DFT results

Si(OSiH3)F2-OSiH3 + NH2OH(aq) (Si–O cleavage, attack via the etchant's O, SiO2 cluster model), 3 additional explicit water molecules, 1 M etchant, associative pathway, not the lowest path found / ωB97M-V/C-PCM//B3LYP-D4 (remark: this method missed its lab check) / largest free energy barrier at 25 °C measured from the reactants or any preceding minimum 64.1 kJ mol⁻¹
Si–Si bond scission by OH⁻ in water for the silicon model cluster Si(OH)3–SiH3, no further explicit waters, etchant at 1 mol/L, associative path / DLPNO-CCSD(T)/CBS//B3LYP-D4 plus ωB97M-V/SMD solvation (remark: this method missed its lab check; with so few waters the separated reactants lie too high, so the etchant seems too reactive) / largest free energy barrier at 25 °C measured from the reactants or any preceding minimum 57.6 kJ mol⁻¹ / per-bond log10 TST rate (rate in s⁻¹) for 1 M etchant at T = 25 °C 2.7
Ge-Si bond oxidation in an aqueous medium with H2O2 as the oxidizing agent (SiGe represented by a Ge(SiH3)F2-SiH3 cluster), 3 more waters included explicitly, 1 mol dm⁻³ etchant, oxidation proceeds stepwise / ωB97M-V/C-PCM//B3LYP-D4 (remark: this method missed its lab check; ωB97M-V's barriers for Ge and SiGe are far above those from measured etch rates) / largest free energy barrier at 25 °C measured from the reactants or any preceding minimum 80.1 kJ mol⁻¹ / per-bond log10 TST rate (rate in s⁻¹) for 1 M etchant at T = 25 °C -1.2
the aqueous cleavage of the Si-N bond of Si(NH2)2(OH)-NHSiH3 (a cluster model of silicon nitride) by acid hydrolysis with H3O⁺, no further explicit waters, etchant at 1 mol/L, associative path / ωB97M-V/SMD//B3LYP-D4 (remark: this method missed its lab check; probably overstates the barrier, as another protonated group would leave first; with so few waters the separated reactants lie too high, so the etchant seems too reactive; ωB97M-V's Si-N barriers are far below those from measured etch rates) / largest free energy barrier at 25 °C measured from the reactants or any preceding minimum 123.9 kJ mol⁻¹ / per-bond log10 TST rate (rate in s⁻¹) for 1 M etchant at T = 25 °C -8.9
Si–Si bond scission by HF2⁻ in water for the silicon model cluster SiF3–SiH3, with 3 extra explicit water molecules and 1 M etchant, via an associative route / PBE0-D3(BJ)/SMD//B3LYP-D4 (remark: this method missed its lab check) / largest free energy barrier at 25 °C measured from the reactants or any preceding minimum 63.3 kJ mol⁻¹ / per-bond log10 TST rate (rate in s⁻¹) for 1 M etchant at T = 25 °C 1.7
oxidation of Ge(SiH3)2(OH)-GeH3 (a cluster analogue of SiGe) at its Ge-Ge linkage by H2O2 in aqueous media, 3 additional explicit water molecules, 1 M etchant, single-step oxidation / r2SCAN-D4/SMD//B3LYP-D4 (remark: this method missed its lab check; B3LYP-D4 and ωB97M-V disagree, so the saddle may be misplaced; ωB97M-V's barriers for Ge and SiGe are far above those from measured etch rates) / largest free energy barrier at 25 °C measured from the reactants or any preceding minimum 92.2 kJ mol⁻¹ / per-bond log10 TST rate (rate in s⁻¹) for 1 M etchant at T = 25 °C -3.4
aqueous cleavage of the Si-O bond of Si(OH)3-OSiH3 (a cluster model of SiO2) by water (helped by acetic acid), 3 additional explicit water molecules, 1 M etchant, associative pathway, not the lowest path found / r2SCAN-D4/SMD//B3LYP-D4 (remark: this method missed its lab check) / largest free energy barrier at 25 °C measured from the reactants or any preceding minimum 71.4 kJ mol⁻¹
the aqueous cleavage of the Si-Si bond of Si(SiH3)(OH)F-SiH3 (a cluster model of silicon) by F⁻, 3 further explicit waters, etchant at 1 mol/L, associative path / DLPNO-CCSD(T)/CBS//B3LYP-D4 plus ωB97M-V/SMD solvation (remark: this method missed its lab check) / largest free energy barrier at 25 °C measured from the reactants or any preceding minimum 52.2 kJ mol⁻¹ / per-bond log10 TST rate (rate in s⁻¹) for 1 M etchant at T = 25 °C 3.6
Si(OSiH3)2F-OSiH3 + 2 HF reaction (aqueous, Si-O cleavage, SiO2 cluster model), 3 extra explicit H2O, [preassociated etchant] = 1 M, associative alternative to the lowest-energy path found / PBE0-D3(BJ)/SMD//B3LYP-D4 (remark: this method missed its lab check) / largest free energy barrier at 25 °C measured from the reactants or any preceding minimum 65.8 kJ mol⁻¹
HF-induced splitting of Si(OH)3-OSiF3 (SiO2 model cluster) at its Si–O bond under aqueous conditions, with 3 extra explicit water molecules and 1 M etchant, via an associative route / r2SCAN-D4/SMD//B3LYP-D4 (remark: this method missed its lab check) / largest free energy barrier at 25 °C measured from the reactants or any preceding minimum 35.6 kJ mol⁻¹ / per-bond log10 TST rate (rate in s⁻¹) for 1 M etchant at T = 25 °C 6.6
Si-N bond breaking by aqueous N(CH3)4⁺/OH⁻ etchant in the Si nitride model cluster Si(NHSiH3)3-NH2, extra explicit H2O: 3, etchant: 1 mol/L, preassociated, mechanism: associative / PBE0-D3(BJ)/SMD//B3LYP-D4 (remark: this method missed its lab check; ωB97M-V's Si-N barriers are far below those from measured etch rates) / largest free energy barrier at 25 °C measured from the reactants or any preceding minimum 50.7 kJ mol⁻¹ / log10 of the per-bond transition state theory rate in s⁻¹ at 25 °C with 1 M preformed etchant complex 3.9
the aqueous cleavage of the Si-Si bond of Si(SiH3)(CH3)(OH)-SiH3 (a cluster model of silicon with carbon) by F⁻, 3 further explicit waters, etchant at 1 mol/L, associative path / DLPNO-CCSD(T)/CBS//B3LYP-D4 plus ωB97M-V/SMD solvation (remark: this method missed its lab check) / largest free energy barrier at 25 °C measured from the reactants or any preceding minimum 65.6 kJ mol⁻¹ / per-bond log10 TST rate (rate in s⁻¹) for 1 M etchant at T = 25 °C 1.3